At the DFT-r2SCAN level, Sc2CuTlS4 in Cmcm, No. 63 shows a mean atomic volume of 20.5 Å³ per atom.
According to r²SCAN+rVV10, Cs2PoBr2Cl4 in I4/mmm, No. 139 has a Cs 5p electron count per atom (filled states) of 6.0, a DOS-weighted average of E − E_VBM over occupied Cs 5p states of -6.53 eV, a Po 6p electron count per atom (filled states) of 2.5, a Br 4p electron count per atom (filled states) of 5.5, a DOS-weighted average of E − E_VBM over occupied Br 4p states of -1.20 eV and a Cl 3p electron count per atom (filled states) of 5.5.
According to DFT-r2SCAN, In3MnLa3Ge2 in P-62m, No. 189 (remark: metallic, and in good metals electrons carry most of the heat) has a ratio of bulk to shear moduli (K/G) of 1.62, a vl of 4.12 km/s, a vt of 2.40 km/s, an average sound velocity of 2.66 km/s, a Debye temperature (ΘD) of 270 K and a κL,min of 0.58 W/m-K.
According to DFT-r2SCAN, AlTa3S6 in P63/mcm has a ρλ product along the least favorable axis of 685 ×10⁻¹⁶ Ω m².
According to DFT-r2SCAN, Pd6NiMn5 in Immm, No. 71 has an unscreened plasma frequency of 3.29 eV, a root-mean-square Fermi velocity of 4.04 ×10⁵ m/s, a product of electrical resistivity ρ and carrier mean free path λ of 20.3 ×10⁻¹⁶ Ω m², a min. plasma freq. of 2.91 eV, a maximum Drude plasma frequency of 3.53 eV and a resistivity × MFP along the best axis of 16.0 ×10⁻¹⁶ Ω m².
At the DFT-r2SCAN level, AcLuS3 in Cmcm, No. 63 shows a DOS effective mass md* of the conduction band of 0.51 mₑ, an effective DOS Nc (T = 300 K) of 9.1e+18 cm⁻³, an energy distance from the lowest conduction band to the next of 0.78 eV, a mh* of 0.63 mₑ, a valence-band density-of-states effective mass of 0.73 mₑ and an effective density of states for holes at T = 300 K of 1.6e+19 cm⁻³.
According to DFT-r2SCAN, BiZnPt in F-43m, No. 216 has a formation enthalpy of -0.29 eV/atom.
At the DFT-HSE06 level, Fr3PaSe4 in Cmmm shows a calculated band-gap energy of 2.02 eV.
According to DFT-r2SCAN, Th2MnN4 in I4/mmm, No. 139 has an average Mn Bader charge of 1.63 e, an average Th Bader charge of 2.45 e and an average N Bader charge of -1.63 e.
At the DFT-r2SCAN level, Al9La3Ge2 in Immm, No. 71 shows a volume-specific absorption cross-section σ_abs/V of a small sphere in H₂O (400–700 nm) of 11 μm²/μm³ and a volume-specific absorption cross-section σ_abs/V of a small sphere in H₂O (700–1350 nm) of 3.3 μm²/μm³.
At the r²SCAN+rVV10 level, AgXeF9 in I4/m, No. 87 shows a mean Ag Bader volume of 14.0 Å^3, a mean Xe Bader volume of 10.8 Å^3 and a mean F Bader volume of 13.7 Å^3.
At the DFT-r2SCAN level, ScMgPd2 in P4/mmm shows an average Sc Bader charge of 1.61 e, an average Mg Bader charge of 1.57 e and an average Pd Bader charge of -1.59 e.
According to r²SCAN+rVV10 shifted to the HSE06 gap, PdLaBr in P-3m1, No. 164 has a calculated absorption onset relative to the band gap of 0.11 eV, a direct absorption onset at α = 10 μm⁻¹ of 1.13 eV, an α_dir(589 nm) of 42 per μm and an ideal PCE at 0.5 μm absorber thickness (direct transitions only) of 28.5 %.
At the DFT-r2SCAN level, Na2VO6P in P21/c, No. 14 shows a ratio of bulk to shear moduli (K/G) of 1.92, a vl of 4.19 km/s, a vt of 2.32 km/s, an average sound velocity of 2.59 km/s, a Debye temperature (ΘD) of 323 K and a κL,min of 0.87 W/m-K.
At the DFT-r2SCAN level, Sr2PtAu3Zn4 in P-4m2 shows a volume-specific absorption cross-section σ_abs/V of a small sphere in H₂O (400–700 nm) of 24 μm²/μm³ and a volume-specific absorption cross-section σ_abs/V of a small sphere in H₂O (700–1350 nm) of 4.3 μm²/μm³.
According to DFT-r2SCAN, NiTa2P in P21/m, No. 11 has a partial DOS of Ta 5d states at EF per eV and Ta atom of 0.54, a partial DOS of Ni 3d states at EF per eV and Ni atom of 0.48 and a partial DOS of P 3p states at EF per eV and P atom of 0.058.
At the DFT-r2SCAN level, IrNbMg2 in F-43m, No. 216 shows a nearest-neighbour bond length d(Mg–Ir) of 2.77 Å and a nearest-neighbour bond length d(Mg–Nb) of 2.77 Å.
According to DFT-r2SCAN, PtPdNi2 in Pmmm, No. 47 has a mean Ni Bader volume of 10.3 Å^3, a mean Pd Bader volume of 14.8 Å^3 and a mean Pt Bader volume of 16.5 Å^3.
At the r²SCAN+rVV10 level, Sb4Te2S in R-3m, No. 166 shows an average Sb Bader charge of 0.41 e, an average Te Bader charge of -0.37 e and an average S Bader charge of -0.90 e.
At the DFT-r2SCAN level, AlCo5 in Cmmm, No. 65 shows an unscreened free-carrier plasma energy ħω_p of 5.83 eV, a minimum unscreened plasma energy over polarizations of 5.34 eV, a LSPR quality factor −ε′/ε″ (λ = 633 nm) of 0.38, an opaque-surface solar absorptance α_sol of 33 %, a T_lum (film thickness 10 nm) of 23 % and an interband ε2 averaged over 800–2500 nm of 41.
According to DFT-r2SCAN, Zn2SrGe2 in I4/mmm, No. 139 has a Fermi-level density of states of 0.32 per eV per atom.
According to DFT-r2SCAN, Ir8Rh2Ta in C2/m, No. 12 has a density of states at the Fermi energy including spin-orbit interaction of 0.89 per eV per atom and an E_coh (SOC) of 6.52 eV/atom.
According to DFT-r2SCAN, Al8Ga2Pt in C2/m, No. 12 has a calculated band-gap energy of 0.00 eV.
At the r²SCAN+rVV10 shifted to the HSE06 gap level, LiBrO4·3H2O in P63mc, No. 186 shows a static refractive index n(0) of 1.61, a high-frequency dielectric constant of 2.59, a refractive index n (λ = 589 nm) of 1.63, a birefringence in the long-wavelength limit of 0.032, a birefringence at 589 nm of 0.032 and an Abbe no. of 56.
According to r²SCAN+rVV10, Ti2PTe2 in R-3m, No. 166 has an elastic modulus c11 of 144 GPa, an elastic modulus c12 of 36.3 GPa, an elastic modulus c13 of 18.8 GPa, an elastic modulus c33 of 43.6 GPa, an elastic modulus c44 of 14.9 GPa and an elastic modulus c14 of -5.6 GPa.
At the DFT-r2SCAN level, ZnNi6Co in P4/mmm, No. 123 shows a width of the photon-energy range with hyperbolic dispersion of 0.00 eV and an interband ε2 averaged over 800–2500 nm of 59.
According to DFT-r2SCAN, the 119Sn Mössbauer spectrum of Ba2Rh5Sn4 in Fmmm has a δ(Sn) relative to CaSnO3 or SnO2 of 1.80 mm/s, a quadrupolar splitting for Sn of 1.42 mm/s, a principal EFG component Vzz at the Sn site of -16.4 ×10²¹ V/m² and a η of the EFG at Sn of 0.52.
At the DFT-r2SCAN level, Ru2Y13 in P-1, No. 2 shows a principal EFG component Vzz at the Ru site of -1.27 ×10²¹ V/m², a η of the EFG at Ru of 0.79, an absolute value of the nuclear quadrupole coupling constant of ruthenium of 14.1 MHz and a frequency of the uppermost Ru NQR line of 3.86 MHz.
At the DFT-r2SCAN level, Pd4NiCa2As3 in P-4m2, No. 115 shows a Ni 3d electron count per atom (filled states) of 8.9, an occupied Ni 3d band center relative to the Fermi level of -1.63 eV, a Pd 4d electron count per atom (filled states) of 9.3, an occupied Pd 4d band center relative to the Fermi level of -3.58 eV, an As 4s electron count per atom (filled states) of 1.7 and an occupied As 4s band center relative to the Fermi level of -11.73 eV.
At the DFT-r2SCAN level, Ga3Ag6La2 in P-62m, No. 189 shows a formation enthalpy of -0.31 eV/atom.
At the DFT-r2SCAN level, Fe5As in C2/m, No. 12 shows a ρλ product along the least favorable axis of 15.7 ×10⁻¹⁶ Ω m² and a degree of transport spin polarisation of 71 %.
At the DFT-r2SCAN level, MoWBiNaO8 in I-4, No. 82 shows an absolute value of the nuclear quadrupole coupling constant of bismuth of 14.4 MHz, a frequency of the uppermost Bi NQR line of 2.39 MHz, a principal EFG component Vzz at the W site of 24.6 ×10²¹ V/m², a η of the EFG at W of 0.00, a principal EFG component Vzz at the Mo site of 1.75 ×10²¹ V/m² and a η of the EFG at Mo of 0.00.